Calculations on VTe2 in P-6m2, #187 with mBEEF yield a magnetic moment per atom of 0.33 μB/atom.
With HSE06, we obtain for Al4Cu2Co in C2/m, #12 (+3% biaxial strain in the (001) plane) a mean density of states in a window of roughly ±0.2 eV centred on EF of 0.312 states/eV per atom.
With AM05, we obtain for ordered W0.75Mo0.25Ge0.5Si1.5 in Pm, #6 a mean density of states in a window of roughly ±0.4 eV centred on EF of 0.156 states/eV per atom.
With HSE06, we obtain for SnNiLa in P63/mmc, #194 a mean density of states in a window of roughly ±0.2 eV centred on EF of 0.708 states/eV per atom.
With PET-OMAD-S (machine-learned potential), we obtain for InZnPTe in R3m, #160 a Hill shear modulus of 25.95 GPa, a Young's modulus (Voigt–Reuss–Hill average) of 67.37 GPa, a c11 of 98.98 GPa, a c12 of 37.97 GPa, a c13 of 30.12 GPa and a c33 of 105.9 GPa.
With PBEsol+SOC, we obtain for V2MgO5 in Cmcm, #63 a largest on-site spin moment of 0.986 μ_B and a largest orbital moment magnitude on any atom of 0.015 μ_B.
With LAK, we obtain for W5V4Ta in P4/mmm, #123 a mean density of states in a window of roughly ±0.2 eV centred on EF of 0.800 states/eV per atom.
Calculations on AcLaBa2O4I2 in Amm2, #38 with TASK yield a calculated min. direct gap of 5.284 eV.
Calculations on Mg4Nb2S9 in P63/m with MACE-MPA-0+D3(BJ) (machine-learned potential) yield a minimum optical phonon frequency ω_min at the Γ point (imaginary modes negative) of -151.0 1/cm.
With MS-B86bl, we obtain for CsCl-type InRh in Pm-3m, #221 (+1.5% uniaxial strain along [111]) a mean density of states in a window of roughly ±0.2 eV centred on EF of 0.606 states/eV per atom, a ⟨vF⟩ of 3.699 10⁵ m/s, a strain-induced change in total energy of 2.046 meV atom⁻¹ and a σ (uniaxial, tension positive) of 2.867 GPa.
Calculations on Co6Sn5Al in Cmmm (spins alternating (001) planes) with r2SCAN yield a magnetic moment per atom of 0.00 μB/atom.
Calculations on Au2KP in I-42d, #122 (+1.5% biaxial strain in the (001) plane, other dimensions held) with vdW-DF-C09 (remark: doubtful) yield an effective mass of electrons of 0.15 mₑ.